## arsenic vacancy with 2 added fluorine atoms near the interface of Al₂O₃ on As-terminated In₀.₅Ga₀.₅As(001), top interface Al₂O₃/In₀.₅Ga₀.₅As(001) with As termination, no. 1, 1.1 Å on the In₀.₅Ga₀.₅As side
r2SCAN results
remark: one site in one model; one charge is only metastable; the same calculation in HSE06 missed its lab check
thermodynamic charge-state transition energy (+1/0) from the valence band top of In₀.₅Ga₀.₅As: 0.73 eV
thermodynamic charge-state transition energy (+1/-1) from the valence band top of In₀.₅Ga₀.₅As: 0.64 eV
thermodynamic charge-state transition energy (0/-1) from the valence band top of In₀.₅Ga₀.₅As: 0.55 eV

## WC in P-6m2, WC-type structure, under a constant hydrostatic pressure of 8 GPa, in tension along [0001], other stresses relaxed, stress and strain counted from the hydrostatic state
r2SCAN results
remark: not checked against measurements; in r2SCAN an instability sets in before the peak
ideal tensile strength (first maximum of the true stress): 119.0 GPa
engineering strain corresponding to the ideal tensile strength: 27.5 %

## zinc blende GeSi in F4̄3m, #216, vacancy on the Ge sublattice, ordered cell, defect charge +2
HSE06 (partly with r2SCAN force constants) + T-matrix results
remark: not checked against measurements; from a small supercell, whose images affect the defect strongly; the real, disordered material conducts heat much less well; a lower structure may have been missed; this charge state may not be the stable one; rough, as an atom is too loosely held to be harmonic
lowest resonant phonon-scattering frequency, sharp or broad, from the scattering phase shifts: 1.4 THz

## a 2-atom In cluster on TiN(111), with a full layer of F in the places of the next N, lowest form found, unreacted with the surface
RPBE results
remark: the same calculation in r2SCAN+rVV10 missed its lab check; an idealized termination
energy gain per atom on clustering of isolated adatoms (positive if clustering is favourable): 0.05 eV
adatom detachment energy (one atom, final state an isolated adatom): 0.09 eV
cluster binding energy per atom with respect to atoms in vacuum (> 0 if bound): 0.78 eV

## the reaction RhF6* → RhF5* + F* on Rh(111) precovered with 9.9 H per nm², 1.01 nm² cell
rev-vdW-DF2 results
remark: this method missed its lab check on clean surfaces' barriers; any barrier to entering the layer is left out
energy of the activated complex relative to the reactant in the gas phase: -3.25 eV

## gas-phase dissociation HfI(NMe2)⁺ → HfI + NMe2⁺ (rearranged)
ωB97M-V//ωB97X-D3(BJ) results
remark: not checked against measurements
ΔE_diss(0 K): 3.30 eV

## ferroelectric lithium tantalate in R3c, #161, Pd interstitial defect (Pdᵢ), dopant-favourable growth limit, μ_Pd − μ_Pd(elemental) = 0 eV
r2SCAN with HSE06 band edges results
remark: a lower state may be missing; the guest may have taken a host atom's site; not checked against measurements
defect formation energy ΔHD,q (q = +3, EF = EV): -5.41 eV
defect formation energy ΔHD,q (q = +2, EF = EV): -2.96 eV
defect formation energy ΔHD,q (q = +1, EF = EV): 0.47 eV
defect formation energy ΔHD,q (q = 0, EF = EV): 4.08 eV
defect formation enthalpy with the Fermi energy at midgap: 2.47 eV

## ScAl in Pm-3m, B trapped at a vacancy of Al, B next to 8 Sc and 6 Al, including the vacancy's formation, B taken from B2H6 with release of H2, removed Al referred to the pure element
RPBE on rescaled r2SCAN geometries results
remark: not checked against measurements
dissolution energy neglecting zero-point vibrations: 1.83 eV
ΔE_sol (with r2SCAN ZPE correction): 1.44 eV